Calculated properties

Compound, Space group, System, Theory, Remark, Result
cubic BN (F-43m) with Ge on 3.12% of the N sites (2.7×10²¹ cm⁻³), -, "periodic array of neutral dopants, at the undoped r2SCAN lattice, site symmetry 3m, no spin-orbit coupling", TASK on r2SCAN geometries, "not checked against measurements; another form is close in energy, and other methods may prefer it", "theoretical band centre of the majority-spin Ge p impurity band in the band gap above the VBM 1.95 eV; theoretical bottom of the Ge p in-gap level in the majority-spin channel, referenced to the valence band maximum 1.53 eV; theoretical majority-spin Ge p gap-level top, E − E_VBM 2.25 eV; occupancy of the majority-spin Ge p level in the band gap 100 %; percentage of the majority-spin Ge p in-gap level residing on the Ge atom 34 %"
ZrSi₂ (zirconium disilicide), "Cmcm, orthorhombic", "C49 structure, axes c < a < b, in shear on (010) along [001], other stresses relaxed", r²SCAN, -, effective elastic constant of the slowest sound wave at shear strain γ = 15.8% 35.3 GPa
amorphous SiO2 with 4.1 OH per nm², -, "band of the Si-O stretch of O bonded to Hf and Si (the lower in wavenumber of 2 such; one mode per cell) at the reacting site after the step (O)2Hf(NEtMe)2* + H2O → (O)2Hf(NEtMe)(OH)* + HNEtMe (earlier: Hf(NEtMe)4 binds at O-H and loses NEtMe as HNEtMe, then the grafted group loses NEtMe as HNEtMe to another O-H), 1.5 nm² cell", PBEsol, "not checked against measurements; one small patch, and a learned potential made the glass; the product may have lower forms", "integrated IR absorption intensity per cell, polarised along the surface normal 9.2 km/mol"
rutile (titania), -, "Ga_Ti-V_O complex, charge +2, spin 1/2, about C1 symmetry", DD-PBE0 on HSE06 geometries, -, total spin population on the Ga atoms -0.01 electrons; total spin population on the O atoms 1.06 electrons; total spin population on the Ti atoms -0.05 electrons
the gas-phase dissociation AlCl3(thf) → AlCl2(thf) + Cl, -, thf: tetrahydrofuran, CCSD(T)//ωB97X-D3(BJ), not checked against measurements, energy required to break the bond at T = 0 K 5.39 eV
"In-Ga-Zn oxide (amorphous, 5:1:3 metal atomic ratio)", -, "O atom (bonded to 3 In and 1 Zn; 2.53 Å from the defect) at an O vacancy (charge 0; the missing O was bonded to 3 In and 1 Zn; nearest metals Zn at 1.7 Å, In at 2.0 Å, In at 2.2 Å, In at 2.8 Å and Zn at 3.0 Å)", LAK on r2SCAN geometries, such values missed their lab check; a learned potential made the glass; it may ionize in a larger cell, C_Q(¹⁷O) -2.52 MHz
polar Pca2₁ phase of ZrO₂ with 6.25 cat.% La and 3.12 cat.% W, -, "stress-free, one quasi-random Zr29La2WO64 cell, uniform polarization reversal with oxygen crossing the cation planes, through Pbcm", HSE06 on r2SCAN+rVV10 geometries, not checked against measurements, polarisation switching barrier 154.8 meV per formula unit
tin silicate model compound SiF₃-OSn(OH)₃ undergoing Si–O cleavage by OH⁻ in aqueous medium, -, "3 further explicit waters, etchant at 1 mol/L, associative path", ωB97M-V/SMD//B3LYP-D4, "this method missed its lab check; the change with temperature is unreliable; the metal has fewer neighbors than in many solids, so may react far more easily than its film; the metal may hold too few waters; forms with a further bridge, which can be much lower, were left out", maximum Gibbs energy rise from the reactants or any minimum to a later transition state at 80 °C 32.6 kJ/mol; log10(k_Eyring/s⁻¹) per bond at 80 °C with 1 mol/L etchant 8.0
H transfer from adsorbed CH₃C(CH₂)NC(CH₂)NCH(CH₂)CH₂ to the Ni/Si-terminated NiSi(010) surface (unit cell with b < a < c) to give CH₂CH(CH₂)NC(CH₂)NC(CH₂)CH₂* and H*, -, -, harmonic transition-state theory on r2SCAN+rVV10//rev-vdW-DF2, the same calculation in rev-vdW-DF2 missed its lab check on barriers, "log10 k_f(200 °C) in s⁻¹ 6.0; log10 k_f(300 °C) in s⁻¹ 7.0; log10 k_f(400 °C) in s⁻¹ 7.7; log10 k_b (s⁻¹ per site, unit coverages) at 300 °C 4.7"
"vacancy-compensated Zn-doped Hf₀.₅Zr₀.₅O₂ (monoclinic, P21/c) with 3.12% Zn on cation sites and 1.56% vacancies on O sites", -, "clamped to the polar phase's (001) plane at 0% biaxial strain, in its own lowest orientation, one quasi-random Zr16Hf15ZnO63 cell", PBEsol, not checked against measurements, energy relative to the polar orthorhombic Pca2_1 film -48.1 meV per formula unit
Zr-site-substituted SrZrO₃ in the perovskite structure (6 Hf per 8 f.u.), -, "one quasi-random cell, stress-free, space group P21/m, pseudocubic axes a ≤ b ≤ c", LDA, the same calculation in PBEsol on the r2SCAN+rVV10 structure missed its lab check, a-axis high-frequency permittivity ε_∞ 4.49; clamped-ion permittivity along the b axis 4.53; ε_∞ (E ∥ c) 4.52
Ir solute at the CSL-matched Cu(111)‖Ru(0001) interface, -, "most stable site, one solute atom per 0.72 nm², matched at 13:12 surface cells, rotated by 16.1°, Ru strained by -2.7% and -2.7%", r²SCAN, "an idealized interface, with no sites tried inside the Ru", shortest Ir-Cu distance from the solute 2.49 angstrom; shortest Ir-Ru distance from the solute 2.57 angstrom; Ir solute charge from Bader analysis -0.61 e; site volume of the Ir solute from Voronoi tessellation 12.6 Å3
reaction Mo(C6H6)(CO)3* + O* → Mo(CO)3* + cyclo[CH(O)CHCHCHCHCH]* on Mo(110) precovered with 9.1 O per nm², -, 1.75 nm² cell, harmonic transition-state theory on rev-vdW-DF2, "this method missed its lab check on clean surfaces' barriers; the path's real top is probably higher; only an estimate, as no saddle converged; may be too fast, as any rise to the separated fragments isn't counted", log10 of the forward reaction rate per site in s⁻¹ at unit coverages and 200 °C -33.3; log10 of the forward reaction rate per site in s⁻¹ at unit coverages and 300 °C -25.2; log10 of the forward reaction rate per site in s⁻¹ at unit coverages and 400 °C -19.5
Hf₀.₅Zr₀.₅O₂ in the polar orthorhombic Pca2_1 structure with Mg replacing 3.12% of the cations and O vacancies on 1.56% (compensating) and 1.56% (uncompensated) of the O sites, -, "stress-free, one quasi-random Zr16Hf15MgO62 cell", r²SCAN, not checked against measurements, theoretical bandgap energy (counting any defect levels) 1.7 eV
adsorbed SiFCH₃ on the Mo–Si-terminated t-MoSi₂(110) surface (t = tetragonal), -, -, rev-vdW-DF2, -, net Bader charge of the adsorbate -0.04 e; ΔΦ_ads at an area of 1.25 nm² per adsorbate -0.03 eV; maximum harmonic vibrational wavenumber of the adsorbate 3021 1/cm
the reaction Al(iPr-amd)(CH3)* → Al(CH3)* + iPr-amd* on Al-terminated Ni2Al3(10-11), -, "iPr-amd: N,N'-diisopropylacetamidinate", optB88-vdW//rev-vdW-DF2, the same calculation in rev-vdW-DF2 missed its lab check; DFT didn't follow the whole path, E_a from the adsorbed reactant 1.33 eV
amorphous InGaZnO4 with 6.9 OH per nm², -, "surface O atom (bonded to H and In, and to Al of the adsorbate; 0.7 Å above the adsorbate-free surface's top heavy atom) beside the adsorbed product of the step O-H* + O-AlCl2* → (O)2AlCl* + HCl (earlier: AlCl3 monomer binds at O-H and loses Cl as HCl), coverage 0.86 per nm²", PBEsol ΔSCF on r2SCAN+rVV10 geometries, "its lab check passed, but had no case like this; one small patch, and a learned potential made the glass; the surface is metastable, as it has a lower form; the product may have lower forms", "O 1s BE (vs. E_vac of the adsorbate-free surface, one-point calibration to experiment) 536.73 eV; O 1s CLS relative to the substrate component 2.09 eV"
monoclinic zirconium oxide, -, "Hf_Zr-Si_Zr complex, charge -1, spin 1/2, about C1 symmetry, nucleus: O with 3 Zr at 2.08 to 2.18 Å, 2.69 Å from the atom with the most spin", r2SCAN on HSE06 geometries, in a test radical the isotropic part was over 25% off the all-electron value, ¹⁷O isotropic hyperfine coupling constant -27.1 MHz; ¹⁷O dipolar hyperfine coupling T (A∥ = a_iso + 2T) -3.33 MHz
HfSiO₄ (hafnium orthosilicate), "I4₁/amd, tetragonal", "P_Si-Y_Hf complex, charge +1, spin 1/2, about Cs symmetry, nucleus: P with 4 O at 1.53 to 1.54 Å, part of the defect, 5.28 Å from the atom with the most spin", r2SCAN on HSE06 geometries, -, net spin within the atom's Voronoi cell 0.000 electrons
the reaction SiH3Cl* → SiH2Cl* + H* on Si-terminated tetragonal WSi2(112) precovered with 9.6 Si per nm², -, 1.24 nm² cell, optB88-vdW//rev-vdW-DF2, the same calculation in rev-vdW-DF2 missed its lab check on clean surfaces' barriers; the surface itself rearranges; the clean surface's value is doubtful, "coverage-induced shift of the transition-state energy from its clean-surface value, both relative to the gas phase 0.03 eV"
reaction Ni(CO)₄* → Ni(CO)₃* + CO* on Al/Ni-terminated NiAl(110) precovered with 3.2 CH₃ per nm², -, 0.94 nm² cell, optB88-vdW//rev-vdW-DF2, the same calculation in rev-vdW-DF2 missed its lab check on clean surfaces' barriers; the clean surface was searched harder than the layer; the clean surface's value is doubtful, "coverage-induced shift of the transition-state energy from its clean-surface value, both relative to the gas phase -0.08 eV"
extra H atom at an interstitial site near the amorphous ZrO₂/amorphous Al₂O₃ interface, -, "1.6 Å into the amorphous ZrO2 from interface 2, bonded to 1 O at charge +1, bonded to 2 Zr at charge -1", HSE06, "one site in one model; a metastable level; the H stays a proton, with its electrons on the stack's own atoms; its depth differs with its charge; this method missed its lab check", thermodynamic charge-state transition energy (0/-1) measured from the valence band top of amorphous Al₂O₃ 1.88 eV; depth of the (0/-1) defect level below the conduction band edge of amorphous Al₂O₃ 3.56 eV
solid C9H27B3N6 (SMILES CN(C)B1N(C)B(N(C)C)N(C)B(N(C)C)N1C), -, "molecular crystal, space group P-1, 2 formula units per primitive cell", r2SCAN+rVV10//rev-vdW-DF2, the same calculation in rev-vdW-DF2 missed its lab check on differences between like compounds, sublimation enthalpy ΔH_sub at 298 K 120.2 kJ/mol
the reaction CH2CC(O)O* → CHCC(O)O* + H* on Ir(100), -, -, optB88-vdW//rev-vdW-DF2, the same calculation in rev-vdW-DF2 missed its lab check, E_a from the adsorbed reactant 0.55 eV